When IrMn7 in Fm-3m, No. 225 (+1% uniaxial strain along [001], other dimensions held) is calculated with r²SCAN (remark: doubtful), the energy relative to the unstrained cell is 0.191 meV/atom and the uniaxial stress, positive in tension is 0.904 GPa.
We ran PET-MAD-S 1.6 (machine-learned potential) on α-quartz GeO2 in P3121 (-2% uniaxial strain along [0001]) and found that its energy relative to the unstrained cell is 1.630 meV/atom and its uniaxial stress, positive in tension is -1.925 GPa.
When Hg4Zn3Se2Te5 in R3m, No. 160 (+4.5% shear strain between [1-100] and [0001]) is calculated with BEEF-vdW, the energy relative to the unstrained cell is 2.656 meV/atom and the shear stress is 0.580 GPa.
When Cu2CdGeTe4 in I-42m (+1.5% shear strain between [110] and [001]) is calculated with GGA-PBEsol, the energy relative to the unstrained cell is 0.518 meV/atom and the shear stress is 0.412 GPa.
When Zr8Fe3Pt in C222 (+3.6% shear strain between [001] and [010]) is calculated with MACE-MPA-0 (machine-learned potential), the energy relative to the unstrained cell is 1.704 meV/atom and the shear stress is 0.796 GPa.
We ran PET-MAD-S 1.6 (machine-learned potential) on HfTiPd2Ni2Al2 in Pmn21, No. 31 (+1% biaxial strain in the (001) plane) and found that its energy relative to the unstrained cell is 0.787 meV/atom and its mean in-plane stress, positive in tension is 0.805 GPa.
When gamma TiAl (-0.5% uniaxial strain along [001]) is calculated with EAM (force field), the energy relative to the unstrained cell is 0.169 meV/atom and the uniaxial stress, positive in tension is -0.636 GPa.
When Pb6SSeTe4 in Cm, No. 8 (-1% biaxial strain in the (100) plane) is calculated with MACE-MPA-0 (machine-learned potential), the energy relative to the unstrained cell is 1.786 meV/atom and the mean in-plane stress, positive in tension is -0.950 GPa.
We ran CHGNet 0.3.0 (machine-learned potential) on D019 Fe3Ga (-1% uniaxial strain along [0001]) and found that its energy relative to the unstrained cell is 0.485 meV/atom and its uniaxial stress, positive in tension is -1.200 GPa.
When Sc8Fe3RuPd4 in I4/mmm (-0.5% uniaxial strain along [001]) is calculated with PET-OMat-S (machine-learned potential), the energy relative to the unstrained cell is 0.132 meV/atom and the uniaxial stress, positive in tension is -0.510 GPa.
When ordered TiP0.5Sb0.5 in P63/mmc, No. 194 (+2% uniaxial strain along [11-20]) is calculated with PET-OMat-S (machine-learned potential), the energy relative to the unstrained cell is 3.107 meV/atom and the uniaxial stress, positive in tension is 2.680 GPa.
When Zr2Ir3CuSi4 in P-4m2, No. 115 (+2% biaxial strain in the (001) plane) is calculated with MACE-MPA-0 (machine-learned potential), the energy relative to the unstrained cell is 2.913 meV/atom and the mean in-plane stress, positive in tension is 1.679 GPa.
When HgCdSTe in R3m, No. 160 (+2% biaxial strain in the (0001) plane) is calculated with rev-vdW-DF2, the energy relative to the unstrained cell is 5.260 meV/atom and the mean in-plane stress, positive in tension is 1.289 GPa.
We ran OFR2 on LuAu2 in P6/mmm, No. 191 (+2.4% uniaxial strain along [0001]) (remark: doubtful) and found that its energy relative to the unstrained cell is 2.824 meV/atom.
When In3B2As5 in Imm2, No. 44 (+1.5% biaxial strain in the (100) plane) is calculated with GAM, the energy relative to the unstrained cell is 4.463 meV/atom and the mean in-plane stress, positive in tension is 2.142 GPa.
We ran r²SCAN on KBaP in F-43m, No. 216 (-1.2% biaxial strain in the (110) plane) and found that its energy relative to the unstrained cell is 1.649 meV/atom and its mean in-plane stress, positive in tension is -0.539 GPa.
We ran PET-OMAD-S (machine-learned potential) on α-Y2Si2O7 (+1% uniaxial strain along [001]) and found that its energy relative to the unstrained cell is 0.505 meV/atom and its uniaxial stress, positive in tension is 1.371 GPa.
When Sr2Rh2GeSi in P4mm, No. 99 (-1% biaxial strain in the (001) plane) is calculated with r²SCAN (remark: doubtful), the energy relative to the unstrained cell is 2.180 meV/atom.
When SC16 GaAs in Pa-3, No. 205 (+2.4% biaxial strain in the (001) plane, other dimensions held) is calculated with r2SCAN+D3(BJ)-ATM, the energy relative to the unstrained cell is 12.23 meV/atom and the mean in-plane stress, positive in tension is 3.738 GPa.
We ran GGA-PBEsol on La2Sn2O7 in Fd-3m (+0.75% shear strain between [001] and [110]) and found that its energy relative to the unstrained cell is 0.211 meV/atom and its shear stress is 0.648 GPa.
We ran GGA-PBEsol on Au6In5Bi in R32, No. 155 (+4.5% uniaxial strain along [1-100]) (remark: doubtful) and found that its energy relative to the unstrained cell is 6.046 meV/atom.
When Hf3ZrNi4Ga2Sb2 in C2, No. 5 (+2.4% uniaxial strain along [001]) is calculated with GGA-PBEsol, the energy relative to the unstrained cell is 6.337 meV/atom and the uniaxial stress, positive in tension is 4.869 GPa.
When KNaSrCaI6 in R3, No. 146 (-2% uniaxial strain along [11-20]) is calculated with GGA-PBEsol, the energy relative to the unstrained cell is 0.631 meV/atom and the uniaxial stress, positive in tension is -0.221 GPa.
We ran PET-OMat-S (machine-learned potential) on zinc blende AlAs (-2% biaxial strain in the (001) plane) and found that its energy relative to the unstrained cell is 6.652 meV/atom and its mean in-plane stress, positive in tension is -2.286 GPa.
When Bi-IV (-2% uniaxial strain along [010]) is calculated with HSEsol (remark: doubtful), the energy relative to the unstrained cell is 1.890 meV/atom.
We ran GGA-PBEsol on GeSb2Te4 in R-3m, No. 166 (+1.5% biaxial strain in the (0001) plane) (remark: doubtful) and found that its energy relative to the unstrained cell is 2.607 meV/atom.
We ran PET-OMAD-S (machine-learned potential) on Sn5SSe3Te in I4mm, No. 107 (-2% uniaxial strain along [001]) and found that its energy relative to the unstrained cell is 3.021 meV/atom and its uniaxial stress, positive in tension is -1.887 GPa.
When Hf4SnS7Se3 in P3m1, No. 156 (+2.4% uniaxial strain along [11-20], other dimensions held) is calculated with r2SCAN+D3(BJ), the energy relative to the unstrained cell is 5.521 meV/atom and the uniaxial stress, positive in tension is 3.216 GPa.
When MnCo2Ge in Fm-3m, No. 225 (-0.8% biaxial strain in the (001) plane) is calculated with PET-OMat-S (machine-learned potential), the energy relative to the unstrained cell is 1.154 meV/atom and the mean in-plane stress, positive in tension is -1.887 GPa.
When Cs4Ca2Cl4IBr3 in Amm2, No. 38 (+0.5% uniaxial strain along [010]) is calculated with GGA-PBEsol, the energy relative to the unstrained cell is 0.061 meV/atom and the uniaxial stress, positive in tension is 0.141 GPa.
When Ga5AlAs4Sb2 in P3m1, No. 156 (+1.2% biaxial strain in the (0001) plane) is calculated with N12, the energy relative to the unstrained cell is 2.770 meV/atom and the mean in-plane stress, positive in tension is 1.636 GPa.
We ran GGA-PBEsol on MgPbSnTe3 in P3m1, No. 156 (-3% uniaxial strain along [0001]) and found that its energy relative to the unstrained cell is 3.300 meV/atom and its uniaxial stress, positive in tension is -1.198 GPa.